DFT results

crystal	case	theory	remark	result
non-crystalline In–Ga–Zn oxide with [In]:[Ga]:[Zn] = 5:1:6	Zn atom (bonded to 4 O; 3.45 Å from the defect) at an O vacancy with one H 2.7 Å away (charge -1; as H on metal; the missing O was bonded to 1 In and 3 Zn; the metals nearest to the vacant site are Zn at 1.6 Å, Zn at 1.8 Å, In at 2.0 Å, Zn at 2.2 Å and Zn at 3.1 Å)	LAK on r2SCAN geometries	such values missed their lab check; a learned potential made the glass; it may ionize in a larger cell; metals trap two of the electrons, and in HSE06 such forms are almost never as stable as charge +1; the sign means little, as η is near 1	zinc-67 quadrupolar coupling C_Q -12.2 MHz
amorphous indium zinc oxide with an atomic In:Zn ratio of 2:1	Zn atom (bonded to 5 O at 2.02 to 2.37 Å), sample 7, generated by quenching, no defect introduced	r2SCAN with semicore states	such values missed their lab check; a learned potential made the glass	zinc-67 quadrupolar coupling C_Q 15.2 MHz
amorphous indium zinc oxide with an atomic In:Zn ratio of 1:5	Zn atom (bonded to 4 O; to 5 O without the defect; 2.34 Å from the defect) at an O vacancy holding one H (charge +1; as H on metal; the missing O was bonded to 2 In and 2 Zn; nearest metals Zn at 2.0 Å, In at 2.2 Å, Zn at 2.3 Å, In at 2.4 Å and In at 2.8 Å)	HSE06 on r2SCAN geometries	such values missed their lab check; a learned potential made the glass	zinc-67 quadrupolar coupling C_Q 16.2 MHz
non-crystalline In–Ga–Zn oxide with [In]:[Ga]:[Zn] = 1:2:1	Zn atom (bonded to 3 O and 1 H; to 4 O without the defect; 1.77 Å from the defect) at an O vacancy holding two H (charge +2; as one H on metal and a hydroxyl; the missing O was bonded to 1 In, 1 Ga and 1 Zn; nearest metals Zn at 1.9 Å, Ga at 2.1 Å, In at 2.9 Å, Ga at 3.3 Å and Ga at 3.3 Å)	r2SCAN	such values missed their lab check; a learned potential made the glass	zinc-67 quadrupolar coupling C_Q 14.4 MHz; ηQ 0.84
amorphous In-Ga-Zn oxide (In:Ga:Zn = 2:1:3)	Zn atom (bonded to 4 O; 3.89 Å from the defect) at an O vacancy (charge +2; the missing O was bonded to 2 In and 1 Zn; nearest metals Zn at 2.3 Å, In at 2.3 Å, In at 2.8 Å, In at 3.1 Å and In at 3.2 Å)	r2SCAN	such values missed their lab check; a learned potential made the glass	zinc-67 quadrupolar coupling C_Q 9.6 MHz; ηQ 0.57
amorphous In-Ga-Zn oxide (In:Ga:Zn = 1:4:1)	Zn atom (bonded to 5 O; 3.19 Å from the defect) at an O vacancy holding one H (charge +1; as H on metal; the missing O was bonded to 1 In, 2 Ga and 1 Zn; nearest metals Ga at 1.8 Å, In at 2.3 Å, Ga at 2.8 Å, Zn at 2.9 Å and Zn at 3.2 Å)	HSE06 on r2SCAN geometries	such values missed their lab check; a learned potential made the glass	zinc-67 quadrupolar coupling C_Q -17.0 MHz
amorphous indium zinc oxide with an atomic In:Zn ratio of 1:2	Zn atom (bonded to 4 O at 1.93 to 2.01 Å), sample 3, generated by quenching, no defect introduced	r2SCAN with semicore states	such values missed their lab check; a learned potential made the glass	zinc-67 quadrupolar coupling C_Q -15.2 MHz
non-crystalline In–Ga–Zn oxide with [In]:[Ga]:[Zn] = 1:1:2	Zn atom (bonded to 4 O; 3.49 Å from the defect) at an O vacancy holding one H (charge +1; as H on metal; the missing O was bonded to 2 In and 2 Zn; nearest metals Zn at 1.7 Å, In at 2.2 Å, In at 2.5 Å, Zn at 2.7 Å and Ga at 3.2 Å)	HSE06 on r2SCAN geometries	such values missed their lab check; a learned potential made the glass	zinc-67 quadrupolar coupling C_Q -18.4 MHz
amorphous Ga-Zn oxide (Ga:Zn = 1:1)	Zn atom (bonded to 4 O; 3.41 Å from the defect) at interstitial H (charge +1; as a hydroxyl; nearest metals Ga at 2.4 Å, Ga at 2.5 Å, Zn at 2.8 Å, Zn at 2.8 Å and Ga at 3.0 Å)	HSE06 on r2SCAN geometries	such values missed their lab check; a learned potential made the glass	zinc-67 quadrupolar coupling C_Q 17.6 MHz
amorphous gallium zinc oxide with an atomic Ga:Zn ratio of 1:5	Zn atom (with a share of the trapped electrons; neighbours O at 1.96 and 1.98 Å; nearest metal Zn at 2.35 Å; 3.87 Å from the defect) at interstitial H (charge -1; as a hydroxyl; nearest metals Zn at 2.4 Å, Zn at 2.5 Å, Zn at 2.6 Å, Zn at 2.6 Å and Zn at 2.8 Å)	r2SCAN	such values missed their lab check; a learned potential made the glass; it may ionize in a larger cell; metals trap two of the electrons, and in HSE06 such forms are almost never as stable as charge +1; includes a lasting rearrangement of the glass	zinc-67 quadrupolar coupling C_Q 42.4 MHz; ηQ 0.21
amorphous In-Ga-Zn oxide (In:Ga:Zn = 1:3:6)	Zn atom (bonded to 5 O; 3.90 Å from the defect) at an O vacancy holding one H (charge +1; as H on metal; the missing O was bonded to 1 In, 1 Ga and 2 Zn; nearest metals Zn at 1.9 Å, Zn at 2.0 Å, Ga at 2.4 Å, In at 2.4 Å and Zn at 2.9 Å)	HSE06 on r2SCAN geometries	such values missed their lab check; a learned potential made the glass	zinc-67 quadrupolar coupling C_Q 17.1 MHz
amorphous Ga-Zn oxide (Ga:Zn = 2:1)	Zn atom (bonded to 4 O; 3.85 Å from the defect) at an O vacancy (charge +2; the missing O was bonded to 2 Ga and 1 Zn; nearest metals Zn at 1.9 Å, Ga at 2.5 Å, Ga at 2.8 Å, Ga at 2.8 Å and Ga at 3.2 Å)	HSE06 on r2SCAN geometries	such values missed their lab check; a learned potential made the glass	zinc-67 quadrupolar coupling C_Q -23.8 MHz
non-crystalline In–Ga–Zn oxide with [In]:[Ga]:[Zn] = 1:1:4	Zn atom (bonded to 4 O at 1.91 to 2.05 Å), sample 5, generated by quenching, no defect introduced	r2SCAN with semicore states	such values missed their lab check; a learned potential made the glass	zinc-67 quadrupolar coupling C_Q -17.3 MHz
amorphous indium zinc oxide with an atomic In:Zn ratio of 1:1	Zn atom (bonded to 4 O at 1.95 to 2.10 Å), sample 7, generated by quenching, no defect introduced	r2SCAN with semicore states	such values missed their lab check; a learned potential made the glass	zinc-67 quadrupolar coupling C_Q -19.5 MHz
amorphous indium zinc oxide with an atomic In:Zn ratio of 1:3	Zn atom (bonded to 4 O; 2.72 Å from the defect) at interstitial H (charge -1; as a hydroxyl; nearest metals In at 2.5 Å, Zn at 2.5 Å, Zn at 2.6 Å, Zn at 2.6 Å and Zn at 2.7 Å)	HSE06 on r2SCAN geometries	such values missed their lab check; a learned potential made the glass; it may ionize in a larger cell; metals trap two of the electrons, and in HSE06 such forms are almost never as stable as charge +1; includes a lasting rearrangement of the glass	zinc-67 quadrupolar coupling C_Q 20.3 MHz
amorphous In-Ga-Zn oxide (In:Ga:Zn = 2:1:2)	Zn atom (bonded to 4 O; 4.00 Å from the defect) at interstitial H (charge -1; as H on metal; nearest metals Zn at 1.6 Å, In at 1.9 Å, Ga at 3.4 Å, Zn at 3.5 Å and Zn at 3.5 Å)	LAK on r2SCAN geometries	such values missed their lab check; a learned potential made the glass; usually not the lowest form at this charge	zinc-67 quadrupolar coupling C_Q -17.4 MHz
non-crystalline In–Ga–Zn oxide with [In]:[Ga]:[Zn] = 3:2:1	Zn atom (bonded to 5 O at 2.01 to 2.11 Å), sample 7, generated by quenching, no defect introduced	LAK on r2SCAN geometries	such values missed their lab check; a learned potential made the glass	zinc-67 quadrupolar coupling C_Q 19.1 MHz
amorphous Ga-Zn oxide (Ga:Zn = 1:2)	Zn atom (bonded to 4 O; 3.18 Å from the defect) at an O vacancy (charge 0; the missing O was bonded to 2 Ga and 1 Zn; nearest metals Zn at 1.5 Å, Ga at 1.9 Å, Ga at 2.4 Å, Zn at 3.2 Å and Zn at 3.4 Å)	LAK on r2SCAN geometries	such values missed their lab check; a learned potential made the glass	zinc-67 quadrupolar coupling C_Q 35.1 MHz
amorphous indium zinc oxide with an atomic In:Zn ratio of 5:1	Zn atom (bonded to 5 O; to 4 O without the defect; 2.65 Å from the defect) at an O vacancy holding one H (charge +1; as H on metal; the missing O was bonded to 2 In and 1 Zn; nearest metals Zn at 1.9 Å, In at 2.2 Å, In at 2.6 Å, Zn at 2.7 Å and In at 3.3 Å)	r2SCAN	such values missed their lab check; a learned potential made the glass; includes a lasting rearrangement of the glass	zinc-67 quadrupolar coupling C_Q -19.6 MHz; ηQ 0.41
amorphous gallium zinc oxide with an atomic Ga:Zn ratio of 5:1	Zn atom (bonded to 4 O; 3.07 Å from the defect) at interstitial H (charge +1; as a hydroxyl; nearest metals Ga at 2.4 Å, Ga at 2.4 Å, Ga at 2.5 Å, Ga at 2.9 Å and Zn at 3.1 Å)	HSE06 on r2SCAN geometries	such values missed their lab check; a learned potential made the glass	zinc-67 quadrupolar coupling C_Q -16.9 MHz
non-crystalline In–Ga–Zn oxide with [In]:[Ga]:[Zn] = 1:3:2	Zn atom (bonded to 4 O; to 5 O without the defect; 2.27 Å from the defect) at an O vacancy (charge 0; the missing O was bonded to 2 Ga and 2 Zn; nearest metals Zn at 1.5 Å, Ga at 1.5 Å, Zn at 2.3 Å, Ga at 2.3 Å and Ga at 3.5 Å)	HSE06 on r2SCAN geometries	such values missed their lab check; a learned potential made the glass; the sign means little, as η is near 1	zinc-67 quadrupolar coupling C_Q -17.4 MHz
non-crystalline In–Ga–Zn oxide with [In]:[Ga]:[Zn] = 2:3:1	Zn atom (bonded to 4 O; 3.18 Å from the defect) at interstitial H (charge -1; as H on metal; nearest metals In at 2.0 Å, In at 2.0 Å, Ga at 2.6 Å, Zn at 3.2 Å and In at 3.3 Å)	LAK on r2SCAN geometries	such values missed their lab check; a learned potential made the glass; usually not the lowest form at this charge	zinc-67 quadrupolar coupling C_Q -21.8 MHz
a-InGaZnO4 cooled at a rate of 3 × 10¹² K/s	Zn atom (bonded to 4 O; to 5 O without the defect; 3.83 Å from the defect) at an O vacancy holding two H (charge +2; as one H on metal and a hydroxyl; the missing O was bonded to 2 In and 2 Zn; nearest metals In at 2.1 Å, In at 2.1 Å, Zn at 2.2 Å, Zn at 2.5 Å and Ga at 3.4 Å)	LAK on r2SCAN geometries	such values missed their lab check; a learned potential made the glass	zinc-67 quadrupolar coupling C_Q 33.4 MHz